Within rev-vdW-DF2, single Mn atom on S-deficient freestanding monolayer 1H-TaS2, one S atom removed from the top surface (remark: not checked against measurements; assumes that the spin changes freely) is found to have an activation energy for passing through the sheet from above, starting from the landing site of 2.06 eV and a bottom-to-top penetration barrier (Eb) from the as-landed adsorbed state of 2.26 eV.
Within HSE06+rVV10 on r2SCAN+rVV10 geometries, single Al atom on free-standing graphene with a C monovacancy (remark: not checked against measurements; leaving the opening costs more) is found to have a penetration barrier through the sheet from the landing site of 1.24 eV.